Calculated properties

With SevenNet-l3i5+D3(BJ) (machine-learned potential), we obtain for Cd3S2Te (I-4m2) a highest zone-centre vibration of the computed cell of 273.6 cm⁻¹.

With PET-OMat-S (machine-learned potential), we obtain for TiCoMo (Imma) a shear modulus (Hill average) of 61.14 GPa, a Young's modulus (Hill average) of 165.4 GPa, a Poisson's ratio (Hill average) of 0.353, a longitudinal speed of sound in a polycrystal of 5.907 km/s, a transverse speed of sound in a polycrystal of 2.817 km/s and an elastic Debye temperature of 386.2 K.